Simulation summary

compound & space group & case & method & result & experiment \\
\hline
Cu & Im-3m & - & DFT-PBEsol & density of states within about 0.2 eV of the Fermi energy 0.307 states/eV per atom; average Fermi velocity 10.85 10⁵ m/s; E − E_fcc 41.99 meV atom⁻¹ & - \\
Ga₂AlPAs₂ & P3m1, No. 156 & - & PET-MAD-S 1.6 (machine-learned potential) & isotropic shear modulus μ (Hill approximation) 42.48 GPa; polycrystalline Young's modulus (Hill) 105.8 GPa; elastic constant C11 133.9 GPa; elastic constant C12 41.34 GPa; elastic constant C13 32.32 GPa; elastic constant C33 143.1 GPa & - \\
NbTa₂Si₆ & C2/m, No. 12 & - & DFT-r2SCAN & density of states within about 0.2 eV of the Fermi energy 0.275 states/eV per atom & - \\
ordered Zr₀.₅Ti₀.₅O₂ & I-4m2, No. 119 & uniaxial strain ∥ [001]: +3%, transverse dimensions constant & DFT-PBE & lowest zone-centre optic mode frequency (negative when imaginary) -186.6 cm⁻¹ & - \\
SiO₂ (silicon dioxide) & P3₁21, No. 152 & (0001) biaxial strain, ε_∥ = +3.6%, ε_⊥ = 0 & DFT-r2SCAN & strain-induced change in total energy 8.758 meV atom⁻¹; avg. in-plane stress (+ = tension) 2.836 GPa & - \\
HfW & R-3m & - & MS2 & density of states within about 0.2 eV of the Fermi energy 1.318 states/eV per atom; average Fermi velocity 4.624 10⁵ m/s & - \\
RuCoPtIr & P4mm & on the lattice of RuCoPtNi & DFT-PBE & density of states within about 0.2 eV of the Fermi energy 1.081 states/eV per atom; average Fermi velocity 3.903 10⁵ m/s; degree of spin polarisation around E_F -17.86 %; maximum spin magnetic moment on a single atom 1.092 μB & - \\
CsCl-type LiHg & Pm-3m & - & DFT-PBE & formation enthalpy -0.38 eV atom⁻¹ & formation enthalpy -20.8 kcal/mol \\